1. Cd2ZnS3 (space group P3m1): GGA-PBEsol unit cell dimension a 4.000 angstrom, lattice parameter c 9.908 angstrom, volumetric mass density 4.674 g/cm³, mean nearest-neighbour (NN) spacing 2.421 angstrom